DFT results

Task: estimate the r2SCAN result for a Ga atom (bonded to 5 O; 3.23 Å from the defect) at interstitial H (charge -1; as a hydroxyl; nearest metals In at 2.4 Å, Ga at 2.4 Å, In at 2.6 Å, In at 2.6 Å and In at 3.1 Å) in In-Ga-O in the amorphous phase (In:Ga at. ratio 2:1) (remark: such values missed their lab check; a learned potential made the glass; metals trap two of the electrons, and in HSE06 such forms are almost never as stable as charge +1; includes a lasting rearrangement of the glass).
Answer: quadrupole coupling C_Q of ⁷¹Ga 6.7 MHz and field-gradient asymmetry η 0.29

Task: estimate the r2SCAN result for an O atom (bonded to 1 Ga and 2 Zn; to 1 Ga and 3 Zn without the defect; 3.02 Å from the defect) at an O vacancy holding one H (charge +1; as H on metal; the missing O was bonded to 4 Zn; nearest metals Zn at 2.0 Å, Zn at 2.0 Å, Zn at 2.9 Å, Zn at 2.9 Å and Zn at 3.3 Å) in a-InGaZnO (In:Ga:Zn = 1:3:6) (remark: not checked against measurements; a learned potential made the glass; without the cell's charged background, about 0.2 eV higher per unit of positive charge; with the core hole its sign may differ).
Answer: initial-state O 1s binding-energy shift (relative to its element's mean in the defect-free film) 0.49 eV and initial-state O 1s binding-energy shift (relative to the same atom without the defect) -0.24 eV

Task: estimate the r2SCAN ΔSCF on r2SCAN+rVV10 geometries result for a surface Hf atom (bonded to 5 O and N, and to Cl of the adsorbate; 1.3 Å below the adsorbate-free surface's top heavy atom) beside intact adsorbed Cl2 on amino-functionalized (001) facet of monoclinic-phase HfO2, carrying 3.8 NH2 bridges and 3.8 OH bridges per nm² (surface coverage 0.95 nm⁻²) (remark: its lab check passed, but had no case like this; the surface is metastable, as it has a lower form; its calibration, in a metal, may not carry over; at best metastable, as a reacted form is lower; a bond of the surface opens; less sure for a transition metal in a compound).
Answer: core-level Hf 4f7/2 binding energy (from the vacuum level of the adsorbate-free surface, calibrated to one measured line) 20.68 eV

Task: estimate the TASK result for an O vacancy with added F near the interface of SiO2 on the polar faces of 4H-SiC (model 3) (0.8 Å into a-SiO2 from interface 1 (a-SiO2 on Si-face (0001) 4H-SiC)) (remark: one site in one model; shallow levels aren't counted; the passivant doesn't stay bonded at the defect; its depth differs with its charge).
Answer: stable charge with the Fermi level at the VBM of 4H-SiC 1 e and stable charge with the Fermi level at the CBM of 4H-SiC -1 e